Calculated properties

formula, functional, result
SiCl2 on tetragonal MoSi2(112) with Si termination, rev-vdW-DF2, adsorption-induced change in zero-point energy 0.05 eV; net charge of the adsorbed species by Bader analysis -0.12 e; ΔΦ (after minus before adsorption) at one adsorbate per 1.24 nm² 0.35 eV; maximum harmonic vibrational wavenumber of the adsorbate 506 cm⁻¹
AlHCl2 adsorbed on Al-terminated Al3Ta(110), rev-vdW-DF2, adsorption-induced change in zero-point energy 0.03 eV; net charge of the adsorbed species by Bader analysis -0.97 e; ΔΦ (after minus before adsorption) at one adsorbate per 1.4 nm² 0.33 eV; maximum harmonic vibrational wavenumber of the adsorbate 1271 cm⁻¹